{"compound": "zircon (ZrSiO₄)", "system": "Si-site vacancy, net spin 1 μB at charge -1 and 0 μB at charge -2, in a metastable form at charge -2", "method": "DFT-r2SCAN", "remark": "one charge is never the lowest (negative U)", "total mass-weighted distortion ΔQ (-1/-2) [amu^½ Å]": 5.73, "max. atomic displacement, -1/-2 [Å]": 0.67}
{"compound": "the reactant complex of the gas-phase ligand exchange Al(C2H5)F2 + Zn(C2H5)2 → Al(C2H5)2F + Zn(C2H5)F", "system": "singlet", "method": "ωB97X-D3(BJ)", "Zn-F internuclear distance for the bond formed in going from reactants to products [Å]": 2.30, "MBO of the Zn–F bond that forms in the reaction": 0.17}
{"compound": "polar o-phase (Pca21) HfO₂ (001) film with 6 layers of metal ions and vacuum on both sides", "system": "polar axis c, 1×2 cell, with 2 × (OH⁻ added on the positive face and H⁺ added on the negative face), doped with 2 Sm for Hf and 1 O vacancy per 52 Å² cell, dopants in the outermost cation layer at the polarization's negative face", "method": "PBEsol on r2SCAN+rVV10 geometries", "remark": "not checked against measurements", "energy of solution of Sm from cubic bixbyite Sm₂O₃, releasing monoclinic HfO₂ [eV per Sm]": -0.546}
{"compound": "α-AlF3(01-12) with one added AlF3 unit", "system": "ligand transfer F* + BBr3 → Br* + BFBr2, which hands Br to the added Al atom (originally bonded to 5 F), 1.92 nm² cell", "method": "RPBE//r2SCAN+rVV10", "remark": "not checked against measurements", "energy of the most stable bound state found, relative to the separated reactants [eV]": -0.15, "energy change from the most tightly bound state found to the separated products [eV]": -0.13}
{"compound": "fluorinated β-Ga₂O₃(010) with 11.6 F/nm²", "system": "top Ga atom (originally bonded to 3 F and 2 O) carrying 2 NH2 (the surface has 2 F fewer), 1.37 nm² cell", "method": "r2SCAN+rVV10", "remark": "the surface is metastable, as it has a lower form", "Bader charge of the Ga atom [e]": 1.94, "Q_Bader(ligands, total) [e]": -0.91, "outward displacement Δz of the gallium atom [Å]": 0.07, "shortest Ga–surface bond length [Å]": 1.86, "remaining surface coordination of the Ga atom, ligands excluded": 3}
{"compound": "α-cristobalite SiO₂(101) surface with 4.9 single silanol groups per nm²", "system": "loss peak (mostly the O-H stretch of OH bonded to Hf and Si) in the infrared difference spectrum (after less before, reacting groups only, field normal to the surface, 20 cm-1 line width) of the step Hf-O-H* + ZnEt2 → Hf-O-ZnEt* + C2H6 (earlier: HfCl4 binds at O-H and loses Cl as HCl, then H2O replaces the grafted group's Cl with OH, releasing HCl (three times)), 1.6 nm² cell", "method": "r2SCAN+rVV10", "remark": "not checked against measurements; the product may have lower forms", "lost infrared intensity, normalised to one cell and quoted for a single line of matching height [km/mol]": 14}
{"compound": "bare amorphous InGaZnO4", "system": "band of the symmetric C-H stretch of CH3 bonded to Al (the higher in wavenumber of 2 such; one mode per cell) at the reacting site before the step AlMe2* → AlMe* + Me* (earlier: AlMe3 monomer dissociates at its bond to Me), 1.2 nm² cell", "method": "DFT-PBEsol", "remark": "not checked against measurements; one small patch, and a learned potential made the glass; rough, from few k-points", "per-cell infrared absorption intensity summed over x and y in the surface plane [km/mol]": 16}
{"compound": "a-In–Ga–Zn–O with cation ratio In:Ga:Zn = 1:2:1", "system": "H atom (neighbours Ga at 1.59 Å (which has 3 O), Zn at 1.78 Å (3 O); nearest O at 2.15 and 2.53 Å) at an O vacancy with one H 3.4 Å away (charge 0; as H on metal; the missing O was bonded to 1 In, 2 Ga and 1 Zn; the metals nearest to the vacant site are In at 1.8 Å, Zn at 2.0 Å, Ga at 2.5 Å, Ga at 3.2 Å and Ga at 3.3 Å)", "method": "LAK on r2SCAN geometries", "remark": "a learned potential made the glass; this form is never the stable one in HSE06", "atomic s spin population ρ_s in the PAW sphere [electrons]": -0.001}
{"compound": "hexagonal hafnium diboride", "space_group": "P6/mmm, hexagonal", "system": "rhenium impurity atoms dissolved, rich limits set by the pure elements or spontaneous vacancies, ignoring other compounds", "method": "DFT-r2SCAN", "remark": "not checked against measurements; may not be converged with the cell's size; this route is in doubt", "equilibrium activation energy for diffusion by the interstitial mechanism, relative to its most stable site (Hf-rich limit) [eV]": 10.80, "equilibrium activation energy for diffusion by the interstitial mechanism, relative to its most stable site (B-rich limit) [eV]": 14.01}
{"compound": "reaction of adsorbed Ti(CH₃)Cl₃ with adsorbed SiCl₃ to adsorbed Ti(CH₃)Cl₂ and adsorbed SiCl₄ on Si/Ti-terminated C54-TiSi₂(131) (axes a < b < c)", "method": "harmonic transition-state theory on rev-vdW-DF2", "remark": "this method missed its lab check on barriers; the saddle has no imaginary mode on a rigid slab", "log10 of the forward rate coefficient in s⁻¹ per surface site at 200 °C, for unit coverages of the reactants": -3.5, "log10 of the forward rate coefficient in s⁻¹ per surface site at 300 °C, for unit coverages of the reactants": -0.5, "log10 of the forward rate coefficient in s⁻¹ per surface site at 400 °C, for unit coverages of the reactants": 1.6, "log10(k_rev/s⁻¹) at 300 °C, per site at unit coverages": 12.8}
{"compound": "the reaction MoO2Br2* → MoO2Br* + Br* on Si-terminated Mo3Si(110) precovered with 8.9 Si per nm²", "system": "1.35 nm² cell", "method": "harmonic transition-state theory on RPBE//rev-vdW-DF2", "remark": "may be too fast, as any rise to the separated fragments isn't counted", "log₁₀ of the forward rate constant k_f (s⁻¹) at 200 °C": 11.8, "log₁₀ of the forward rate constant k_f (s⁻¹) at 300 °C": 12.0, "log₁₀ of the forward rate constant k_f (s⁻¹) at 400 °C": 12.1, "log10 of the reactive uptake coefficient per gas-surface collision at T = 300 °C": 0.0}
{"compound": "sulfur segregated at the Ru(0001)∥N-terminated WC-type TaN(0001) coincidence interface", "system": "one solute atom per 1.01 nm², matched at 16:13 surface cells, rotated by 13.9°, TaN strained by 2.2% and 2.2%", "method": "DFT-r2SCAN", "remark": "not checked against measurements; an idealized interface, with no sites tried inside the TaN; the fracture surfaces are metastable", "solute free-surface segregation energy, TaN fracture surface vs bulk Ru substitutional site (negative if favourable) [eV]": -3.43}
{"compound": "amorphous ternary oxide containing indium and zinc in a mole ratio of 5 to 1", "system": "In atom (bonded to 6 O; 3.39 Å from the defect) at interstitial H (charge -1; as H on metal; nearest metals In at 1.9 Å, In at 2.0 Å, In at 2.9 Å, In at 3.1 Å and In at 3.3 Å)", "method": "HSE06 on r2SCAN geometries", "remark": "such values missed their lab check, which had only other elements; a learned potential made the glass; usually not the lowest form at this charge; includes a lasting rearrangement of the glass", "¹¹⁵In NQCC (C_Q) [MHz]": -154}
{"compound": "a-In–Ga–Zn–O with cation ratio In:Ga:Zn = 1:4:1", "system": "O atom (bonded to 2 Ga and 2 Zn; to 3 Ga and 1 Zn without the defect; 2.79 Å from the defect) at interstitial H (charge -1; as a hydroxyl; nearest metals Zn at 2.4 Å, Ga at 2.5 Å, In at 2.6 Å, Zn at 2.7 Å and Zn at 2.7 Å)", "method": "HSE06 on r2SCAN geometries", "remark": "such values missed their lab check; a learned potential made the glass; it may ionize in a larger cell; metals trap two of the electrons, and in HSE06 such forms are almost never as stable as charge +1", "¹⁷O quadrupole coupling C_Q (eQV_zz/h) [MHz]": -4.48}
{"compound": "hydroxylated α-Al2O3(0001), with 15.3 bridging OH per nm²", "system": "reaction O-SiH(NMe2)2* + H2O → O-SiH(NMe2)(OH)* + HNMe2 (co-reactant's ligand exchange; following O-H* + SiH(NMe2)3 → O-SiH(NMe2)2* + HNMe2; the grafted Si is bonded to one O of the surface), 1.37 nm² cell", "method": "r2SCAN+rVV10", "TS bond length of the new H-N bond [Å]": 1.10, "TS bond length of the new Si-O bond [Å]": 2.18, "TS bond length of the scissile O-H bond [Å]": 1.46, "TS bond length of the scissile Si-N bond [Å]": 1.90, "TS imaginary frequency (lower bound) [cm^-1]": 283}
{"compound": "bare (111)-oriented copper surface", "system": "intact adsorbed (3-dimethylaminopropyl)dimethylindium, coverage 1.14 per nm²", "method": "r2SCAN on r2SCAN+rVV10 geometries", "remark": "partly dissociated, with a bond stretched by over 18%; at best metastable, as a reacted form is lower", "work function after adsorption [eV]": 4.04}
{"compound": "Si-Br bond cleavage in Si(SiH₃)₃-Br (cluster model of halogen-etched Si) by aqueous OH⁻", "system": "1 further explicit water, etchant at 1 mol/L, direct path with no adduct", "method": "ωB97M-V/C-PCM//B3LYP-D4", "remark": "this method missed its lab check; the change with temperature is unreliable; rough, as its top isn't a saddle; with so few waters the barrier may be far off", "log10 k (Eyring, per bond, k in s⁻¹, 80 °C, 1 M etchant)": 7.2}
{"compound": "monoclinic zirconium(IV) oxide", "space_group": "P2₁/c, monoclinic", "system": "La incorporated on the Zr sublattice complexed with Si incorporated on the Zr sublattice, charge -1, C1 symmetry, local vibrational mode: the 2nd highest of 3, mainly a stretch of O-Si", "method": "HSE06 at r2SCAN's lattice", "remark": "its lab check passed, but had no case like this", "wave number within the harmonic approximation [cm^-1]": 891}
{"compound": "Cl on O's site in amorphous Ga-Zn oxide (Ga:Zn = 2:1)", "system": "mean over sites", "method": "HSE06 (relaxed in HSE06)", "remark": "a learned potential made the glass; not checked against measurements; some of its traps are shallow in r2SCAN, and may ionise in a larger cell", "(+/−) defect level below the bottom of the conduction band [eV]": -0.11}
{"compound": "amorphous ternary oxide containing indium and gallium in a mole ratio of 1 to 2", "system": "O atom (bonded to 3 Ga at 1.85 to 2.02 Å), defect-free, quenched sample 5", "method": "r2SCAN with semicore states", "remark": "such values missed their lab check; a learned potential made the glass", "¹⁷O quadrupole coupling C_Q (eQV_zz/h) [MHz]": 5.18}
{"compound": "reaction AlH(N(CH3)2)2* → Al(N(CH3)2)2* + H* on Al-terminated D023-ZrAl3(110)", "method": "rev-vdW-DF2", "remark": "this method missed its lab check", "activation barrier relative to the adsorbed reactant [eV]": 0.38, "E_TS − E(gas-phase reactant) [eV]": -2.66}
{"compound": "hexagonal niobium disilicide", "space_group": "P6₂22, hexagonal", "system": "interstitial Mo atom", "method": "RPBE on r2SCAN geometries", "remark": "not checked against measurements", "Mo defect formation energy (reference: elemental bulk Mo) [eV]": 4.42}
{"compound": "wurtzite gallium mononitride", "system": "Fe incorporated on the Ga sublattice complexed with P incorporated on the N sublattice, in its lowest form at each charge", "method": "DFT-HSE06", "remark": "not checked against measurements", "(+1/0) charge transition level above the VBM at -1.5% hydrostatic volume change [eV]": 0.976, "(+1/0) charge transition level above the VBM at +1.5% hydrostatic volume change [eV]": 0.916, "ε(+1/0) − E_VBM at -2% biaxial (001) strain [eV]": 0.783, "ε(+1/0) − E_VBM at +2% biaxial (001) strain [eV]": 0.947, "ε(+1/0) − E_VBM for the lowest-energy orientation under [100] uniaxial stress at -1% strain [eV]": 0.882, "ε(+1/0) − E_VBM for the lowest-energy orientation under [100] uniaxial stress at +1% strain [eV]": 0.934}
{"compound": "a shorted capacitor of wurtzite AlN (0001) between O-ended RuO2(101) electrodes", "system": "8 cation planes thick, rutile RuO2 strained to fit the film, single domain, polarized from bottom to top, with one N moved from the film's outermost layer into the electrode at the top interface, one per 50 Å², neutral cell", "method": "r2SCAN+rVV10", "remark": "not checked against measurements; an electrode reconstructed", "relaxed vacancy–O nearest-neighbor distance [Å]": 2.55, "relaxed vacancy–N nearest-neighbor distance [Å]": 2.94, "relaxed vacancy–Al nearest-neighbor distance [Å]": 1.83, "distance from the moved N to the nearest Ru after relaxation [Å]": 1.86, "distance from the moved N to the nearest O after relaxation [Å]": 1.33}
{"compound": "amorphous ternary oxide containing indium and gallium in a mole ratio of 1 to 1", "system": "In atom (bonded to 5 O; 3.74 Å from the defect) at an O vacancy with one H 3.4 Å away (charge -1; as H on metal; the missing O was bonded to 3 In and 1 Ga; the metals nearest to the vacant site are In at 1.5 Å, In at 2.0 Å, Ga at 2.2 Å, In at 3.3 Å and Ga at 3.6 Å)", "method": "DFT-r2SCAN", "remark": "such values missed their lab check, which had only other elements; a learned potential made the glass; metals trap two of the electrons, and in HSE06 such forms are almost never as stable as charge +1", "¹¹⁵In NQCC (C_Q) [MHz]": 139, "η_Q": 0.62}
{"compound": "hydroxylated m-HfO₂(1̄11) with 2.3 terminal OH, 2.3 bridging OH and 2.3 H₂O per nm²", "system": "surface Hf atom (bonded to 7 O, and to F of the adsorbate; 2.4 Å below the adsorbate-free surface's top heavy atom) beside reacted XeF2 (split into Xe (with no bond to the surface) and 2 × F (on Hf)), coverage 0.76 per nm²", "method": "r2SCAN ΔSCF on r2SCAN+rVV10 geometries", "remark": "its lab check passed, but had no case like this; its calibration, in a metal, may not carry over; other products may be lower; less sure for a transition metal in a compound", "Hf 4f7/2 BE (vs. E_vac of the adsorbate-free surface, one-point calibration to experiment) [eV]": 21.37}
{"compound": "ordered Hf₀.₅Zr₀.₅O₂", "space_group": "Pc, monoclinic", "system": "Si incorporated on the Hf sublattice complexed with an O-site vacancy, on the O site with 2 Hf + 1 Zr neighbours at a mean 2.11 Å, net spin 1 μB at charge +1 and 0 μB at charge 0, in a metastable form at charge +1", "method": "DFT-HSE06", "remark": "it has rearranged away from the named sites; one charge is never the lowest (negative U); such energies were too low in their lab check", "vertical PL energy, conduction band electron captured by the defect at q = +1 [eV]": 1.39, "vertical excitation energy from the defect level to the CBM, initial charge state 0 [eV]": 4.30}
{"compound": "amorphous ternary oxide containing gallium and zinc in a mole ratio of 1 to 2", "system": "O atom (bonded to 2 Ga and 1 Zn; 2.49 Å from the defect) at interstitial H (charge -1; as a hydroxyl; nearest metals Ga at 2.3 Å, Ga at 2.5 Å, Ga at 2.5 Å, Zn at 3.0 Å and Zn at 3.5 Å)", "method": "DFT-r2SCAN", "remark": "not checked against measurements; a learned potential made the glass; metals trap two of the electrons, and in HSE06 such forms are almost never as stable as charge +1; without the cell's charged background, about 0.2 eV higher per unit of positive charge; with the core hole its sign may differ", "O 1s binding energy shift in the initial-state approximation, relative to the O mean in the pristine film [eV]": 0.05, "initial-state chemical shift of the O 1s XPS binding energy from the same atom's defect-free value [eV]": -0.31}
{"compound": "SiO₂/Ge(001) interface", "system": "added P atom (bonded to 1 O at 1.61 Å and 2 Ge at 2.39 to 2.40 Å; 0.6 Å into the Ge from the interface) at a Ge dangling bond (backed by two Ge and one O) with P in place of the Ge (charge 0; 0.6 Å into the Ge from the interface) in a stack", "method": "DFT-HSE06", "remark": "one small model of the interface", "P IAO charge (ground state) [e]": 0.48}
{"compound": "bixbyite In2O3", "space_group": "Ia-3", "system": "F on O's site next to a vacancy of In, on the In site with 6 O neighbours at a mean 2.19 Å, net spin 1 μB at charge +1 and 0 μB at charge 0", "method": "DD-r2SCAN", "remark": "one charge is never the lowest (negative U); such barriers missed their lab check, and real ones can be far lower", "classical electron trapping barrier from configuration-coordinate potential energy curves, defect charge +1 before capture [eV]": 0.02, "Marcus barrier for electron capture in charge state +1 [eV]": 0.02}
{"compound": "wurtzite zinc monoxide", "space_group": "P6₃mc, hexagonal", "system": "Bi incorporated on the Zn sublattice, net spin 0 μB at charge +3 and 1 μB at charge +2", "method": "HISS", "total mass-weighted distortion ΔQ (+3/+2) [amu^½ Å]": 6.32, "max. atomic displacement, +3/+2 [Å]": 0.69}
{"compound": "reaction Si2Cl6* → 2 SiCl3* on Ni/Si-terminated NiSi(111) precovered with 1.9 dmap per nm²", "system": "1.54 nm² cell, dmap: 1-dimethylamino-2-propoxide", "method": "harmonic transition-state theory on r2SCAN+rVV10//rev-vdW-DF2", "remark": "the same calculation in rev-vdW-DF2 missed its lab check on clean surfaces' barriers; the layer has a lower arrangement that the search missed; only an estimate, as no saddle converged; may be too fast, as any rise to the separated fragments isn't counted", "log₁₀ of the forward rate constant k_f (s⁻¹) at 200 °C": -3.7, "log₁₀ of the forward rate constant k_f (s⁻¹) at 300 °C": -0.6, "log₁₀ of the forward rate constant k_f (s⁻¹) at 400 °C": 1.6, "log10 of the reactive sticking probability at 300 °C, assuming no blocking by the layer": -13.0}